Computed values

We ran r2SCAN+rVV10 on the etch step *Hf + *OH + HI(g) → *Hf-I + H2O(g) (HI turning OH into H2O) on hydroxylated monoclinic HfO₂(001), with 7.6 bridging OH per nm² (cell area 1.06 nm²) and found that its change in zero-point energy from the adsorbed state to the transition state is -0.01 eV, its ZPE correction to ETS (referenced to separated reactants) is 0.03 eV, its ZPE contribution to the adsorption energy of the unreacted adsorbed state is 0.04 eV and its ZPVE correction to ΔE_rxn (separated products relative to separated reactants) is 0.06 eV. We ran PBEsol on the (7 7 -1) surface of Ag [Fm-3m] (unreconstructed, vicinal to (110)) (remark: not checked against measurements) and found that its electron work function is 4.28 eV. We ran ωB97M-V/SMD//B3LYP-D4 with no outer waters on the aqueous complexation reaction [Cr(H₂O)₆]³⁺ + CH₂N₅⁻ = [Cr(CH₃N₅)(OH)(H₂O)₄]²⁺ + H₂O (ligand, in any protonation state: 5-aminotetrazolate) (remark: this method missed its lab check; the method's mean absolute error on like measurements is 8.1 log units) and found that its binding constant expressed as log10 K at 25 °C is 15.9 and its standard Gibbs free energy of reaction at 25 °C is -90.8 kJ/mol. When the reaction HfCl4 → HfCl3* + Cl* on bare W(110) (1.13 nm² cell, gas at 10 Pa) is calculated with transition-state theory on r2SCAN+rVV10 (remark: this method missed its lab check on sticking probabilities; other bonds change too; the product can fall back, so it assumes a further step that takes 1 s), the log10 of the site-normalised net rate (s⁻¹) at 150 °C, parallel reactions not considered is -0.8, the log10 of the site-normalised net rate (s⁻¹) at 250 °C, parallel reactions not considered is -0.7, the log10 of the site-normalised net rate (s⁻¹) at 350 °C, parallel reactions not considered is -0.6 and the log10 of the site-normalised net rate (s⁻¹) at 450 °C, parallel reactions not considered is -0.6. We ran DD-r2SCAN on a C interstitial defect in diamond-cubic germanium (spin state with total moment 1 μB for defect charge +1 and 0 μB for defect charge 0) (remark: the spin is unsure; such values missed their lab check) and found that its E(q = +1, Req of q = 0) − E(q = +1, Req of q = +1) is 0.25 eV, its Huang–Rhys S of the final charge state +1 after a vertical transition at the geometry of charge state 0 is 12, its effective phonon energy at charge +1, +1/0 configuration coordinate is 20 meV, its E(q = 0, Req of q = +1) − E(q = 0, Req of q = 0) is 0.12 eV, its Huang–Rhys S of the final charge state 0 after a vertical transition at the geometry of charge state +1 is 8.4 and its effective phonon energy at charge 0, +1/0 configuration coordinate is 14 meV. When a 5-layer stack of WSe2 in AbA CaC BcB AbA BaB stacking (stacking listed bottom to top, anions in uppercase) is calculated with rev-vdW-DF2 (remark: not checked against measurements), the vacuum-aligned VBM (upper-side vacuum) is -5.008 eV and the conduction band minimum relative to the top vacuum level is -3.997 eV. We ran transition-state theory on r2SCAN+rVV10 on the reaction O-H* + Ru(tmm)(CO)3 → O-Ru(CO)3(tmm·H)* (Ru(tmm)(CO)3 = tricarbonyl(trimethylenemethane)ruthenium) at a full inhibitor layer of trimethoxy(propyl)silane (bound by Si(nPr)(OMe)3 + H* → SiC5H13O2* + CH4O; 2.3 per nm²) on hydroxylated m-ZrO₂(-111) with 4.5 bridging OH/nm² (1.33 nm² surface unit cell, gas-phase pressure of 10 Pa) (remark: not checked against measurements; from a constrained structure, not a true saddle; the final products' energy is unknown; with estimated vibrations) and found that its log10 of the site-normalised net rate (s⁻¹) at 150 °C, parallel reactions not considered is -38.1, its log10 of the site-normalised net rate (s⁻¹) at 250 °C, parallel reactions not considered is -30.9 and its log10 of the site-normalised net rate (s⁻¹) at 350 °C, parallel reactions not considered is -26.0. When CoAl(110) with a mixed Al/Co surface termination, covered by an acac adlayer (1.6 nm² cell, acac: acetylacetonate) is calculated with r2SCAN+rVV10//rev-vdW-DF2 (remark: not checked against measurements; the energy of spin polarization is rev-vdW-DF2's; the slab's lower magnetic state isn't used), the adsorbate formation energy, averaged over all adsorbates at 3.1/nm², with respect to CH₄(g), H₂O(g) and H₂(g) is 4.28 eV.